* GaBa(100) surface (I4/mmm), 7.3 Å slab: r2SCAN+D4+SOC density of states N(E) averaged over approximately EF ± 0.2 eV 0.967 states/eV per atom
* Ge2Te2S (Cmc21): r²SCAN density of states N(E) averaged over approximately EF ± 0.2 eV 0.391 states/eV per atom
* YIrGa (Pnma), (001) surface, 11.5 Å film: r²SCAN density of states N(E) averaged over approximately EF ± 0.2 eV 0.631 states/eV per atom
* AgPd2La3(11-20) surface (R-3c), 11.5 Å slab: PBEsol density of states N(E) averaged over approximately EF ± 0.2 eV 0.991 states/eV per atom
* CoFe6 (I4/mmm): PBEsol density of states N(E) averaged over approximately EF ± 0.2 eV 0.809 states/eV per atom, DOS spin polarization near EF 33.61 %, maximum site-projected spin moment 2.589 μB
* CoCu2Al8 (C2/m), (001) surface, 14.9 Å film: vdW-DF-C09 density of states N(E) averaged over approximately EF ± 0.2 eV 0.347 states/eV per atom
* CuPdMg3(100) surface (Cmcm), 8.9 Å slab: PBEsol density of states N(E) averaged over approximately EF ± 0.2 eV 0.431 states/eV per atom
* SnGaAg2Sr(010) surface (Imm2), 6.7 Å slab: HSE06 (remark: doubtful) density of states N(E) averaged over approximately EF ± 0.2 eV 0.312 states/eV per atom
* BiAgSr(11-20) surface (R-3m), 10.0 Å slab: BLYP density of states N(E) averaged over approximately EF ± 0.2 eV 0.228 states/eV per atom
* Al4CoRu3, slab cut parallel to the (100) plane, around 8 Å thick, {110} surface in the parent cubic setting, substitutional Ni on the outermost Al sites: HSE06 density of states N(E) averaged over approximately EF ± 0.2 eV 0.181 states/eV per atom, DOS spin polarization near EF -3.84 %, maximum site-projected spin moment 2.018 μB
* Pd2P(111) surface (Fm-3m), 13.0 Å slab: HSE06 (remark: doubtful) density of states N(E) averaged over approximately EF ± 0.2 eV 0.460 states/eV per atom
* Mn2TiS4 (C2/m), (010) surface, 8.2 Å film: LDA density of states N(E) averaged over approximately EF ± 0.2 eV 0.590 states/eV per atom, DOS spin polarization near EF 0.68 %, maximum site-projected spin moment 3.619 μB
* Ir4Rh (I4/m), (110) surface, 8.5 Å film: optB88-vdW density of states N(E) averaged over approximately EF ± 0.2 eV 1.379 states/eV per atom
* BaMn2Bi2 (I4/mmm), (100) surface, 6.8 Å film: HSE06 (remark: not the ground state) density of states N(E) averaged over approximately EF ± 0.2 eV 0.380 states/eV per atom, maximum site-projected spin moment 4.066 μB
* TaHfN2(10-10) surface (P-3m1), 5.2 Å slab: PBEsol density of states N(E) averaged over approximately EF ± 0.2 eV 0.484 states/eV per atom
* Au(0001) surface (R-3m), 4.8 Å slab: r²SCAN density of states N(E) averaged over approximately EF ± 0.2 eV 0.282 states/eV per atom
* Mg4Pt2Ag (R-3m): r2SCAN+SOC density of states N(E) averaged over approximately EF ± 0.2 eV 0.322 states/eV per atom
* PdCuSn (I4/mmm), (001) surface, 20.3 Å film: r2SCAN+SOC (remark: doubtful) density of states N(E) averaged over approximately EF ± 0.2 eV 0.428 states/eV per atom
* LuB12 (Fm-3m), (001) surface, 7.4 Å film: PBEsol density of states N(E) averaged over approximately EF ± 0.2 eV 0.255 states/eV per atom
* HfZrZn4 (Immm), (100) surface, 4.3 Å film: HSE06 density of states N(E) averaged over approximately EF ± 0.2 eV 0.958 states/eV per atom
* Zr3Cr2N5 (C2/m): PBEsol density of states N(E) averaged over approximately EF ± 0.2 eV 0.304 states/eV per atom, DOS spin polarization near EF -39.45 %, Voigt–Reuss–Hill shear modulus 145.1 GPa, E_VRH 366.0 GPa, maximum site-projected spin moment 1.892 μB, VRH Poisson's ratio 0.261
* CaIr2GaSi, (100) film, about 8 Å thick (on the ordered crystal's own axes), with La for the outermost Ca: r²SCAN (remark: doubtful) density of states N(E) averaged over approximately EF ± 0.2 eV 0.401 states/eV per atom
* IrPt2 (P-3m1), (10-10) surface, 12.0 Å film: r2SCAN+SOC density of states N(E) averaged over approximately EF ± 0.2 eV 1.337 states/eV per atom
* CoNi2Ga3 (P4/mmm), (101) surface, 10.7 Å film: optPBE-vdW density of states N(E) averaged over approximately EF ± 0.2 eV 0.559 states/eV per atom